First-principles data

1. Zr3Co2Cu3 in P31m, neutral Zr vacancy, 24-atom cell: rev-vdW-DF2 electronic DOS in a window of about ±0.4 eV centered on the Fermi energy 0.780 states/eV per atom
2. Al27Cu2Ni16 in Cm, middle dopant pair: mBEEF electronic DOS in a window of about ±0.4 eV centered on the Fermi energy 0.249 states/eV per atom
3. MnFeNiGa in F-43m, point defect Al_Ga, sublattice concentration 1/8: r²SCAN electronic DOS in a window of about ±0.4 eV centered on the Fermi energy 0.627 states/eV per atom, spin polarization around the Fermi energy 55.40 %, total spin magnetic moment of the cell 32.81 μB, maximum spin magnetic moment on a single atom 3.244 μB
4. MgScHfFe in P4mm, neutral point defect Hf_Fe, supercell size: 32 atoms: HSE06 electronic DOS in a window of about ±0.4 eV centered on the Fermi energy 0.581 states/eV per atom
5. Ta3Ru4Cu in Pmmm, neutral point defect Vac_Ru (next to 2 Cu, 6 Ru and 6 Ta), supercell size: 32 atoms: HSE06 electronic DOS in a window of about ±0.4 eV centered on the Fermi energy 0.251 states/eV per atom
6. Ta5Ru3 in P4/mmm, point defect Nb_Ta (site 3 of 3), sublattice concentration 1/20: PBEsol electronic DOS in a window of about ±0.4 eV centered on the Fermi energy 0.978 states/eV per atom
7. Ir4PtAl5 in P4/mmm, point defect Si_Al (next to 8 Ir), sublattice concentration 1/20: r²SCAN electronic DOS in a window of about ±0.4 eV centered on the Fermi energy 0.202 states/eV per atom
8. SrLa3Au4 in P4/mmm, neutral point defect Sr_La (site 2 of 3), supercell size: 32 atoms: HSE06 electronic DOS in a window of about ±0.4 eV centered on the Fermi energy 0.619 states/eV per atom
9. Pt9InSn2 in P4/mmm, neutral point defect Pt_Sn, supercell size: 24 atoms: AM05 electronic DOS in a window of about ±0.4 eV centered on the Fermi energy 0.813 states/eV per atom
10. Ag4AuSnSb2 in P-4m2: rMS-RPBEl electronic DOS in a window of about ±0.4 eV centered on the Fermi energy 0.343 states/eV per atom
11. inverse Heusler Mn2CoSb: r²SCAN (remark: doubtful: the run may have ended in a false, metastable or unconverged electronic or spin state) electronic DOS in a window of about ±0.4 eV centered on the Fermi energy 1.030 states/eV per atom, spin polarization around the Fermi energy -60.21 %, maximum spin magnetic moment on a single atom 3.464 μB
12. WPt9In2 in P4/mmm, neutral Pt vacancy (site 2 of 4), 24-atom cell: LDA electronic DOS in a window of about ±0.4 eV centered on the Fermi energy 0.529 states/eV per atom